monoclinic ZrNi3Ge2Si2 (space group Pm), neutral germanium vacancy (10-fold site), 32-atom cell | MGGAC | density of states within about 0.4 eV of the Fermi level: 0.389 states/eV per atom
L12 Ni3Fe | HSE03 | density of states within about 0.4 eV of the Fermi level: 0.321 states/eV per atom | spin polarisation near the Fermi level: -29.67 % | largest spin moment on one atom: 3.516 μB [observed: ordered moment = 2.97 μB (Cu3Au type, for Fe, ordered, neutron diffraction)]
monoclinic Zr2Ti5NiSi8 (space group Pm) | GAM | density of states within about 0.4 eV of the Fermi level: 0.526 states/eV per atom
triclinic CuI3 (space group P-1), neutral oxygen interstitial defect, 32-atom cell | DFT-r2SCAN | density of states within about 0.4 eV of the Fermi level: 0.502 states/eV per atom
MgScSe2 (space group R3m), S substituting for Se (site 1 of 2), 1 in 14 | r2SCAN+SOC | density of states within about 0.4 eV of the Fermi level: 0.505 states/eV per atom
tetragonal SrAu2Al2 (space group P4/nmm) | DFT-r2SCAN | density of states within about 0.4 eV of the Fermi level: 0.444 states/eV per atom
hexagonal VNiP (space group P-62m), neutral vanadium vacancy, 27-atom cell | DFT-r2SCAN | density of states within about 0.4 eV of the Fermi level: 0.779 states/eV per atom
hexagonal Mg3Pt2Sn2 (space group P6_3/mmc) | HSEsol | density of states within about 0.4 eV of the Fermi level: 0.265 states/eV per atom
Ca2TaPt3Ge4 (space group C222), Al substituting for Ge (site 3 of 3), 1 in 12 | vdW-DF3-opt2 | density of states within about 0.4 eV of the Fermi level: 0.459 states/eV per atom
HfPt4In (space group P21/m), Ir substituting for Pt (next to 3 Hf, 1 In and 8 Pt), 1 in 16 | optPBE-vdW | density of states within about 0.4 eV of the Fermi level: 0.448 states/eV per atom
orthorhombic MoPt2Si3 (space group Pmc2_1), neutral platinum on the silicon site (next to 4 Mo and 2 Pt), 24-atom cell | MS1 | density of states within about 0.4 eV of the Fermi level: 0.342 states/eV per atom
trigonal Ta2WMoS8 (space group P3m1), neutral molybdenum on the tantalum site (site 1 of 2), 48-atom cell | r2SCAN+SOC | density of states within about 0.4 eV of the Fermi level: 0.287 states/eV per atom